First-principles data

gaseous NbF2; ωB97M-V//PBE0-D3(BJ); energy of the broken-symmetry doublet relative to the quartet: 55.0 kJ mol⁻¹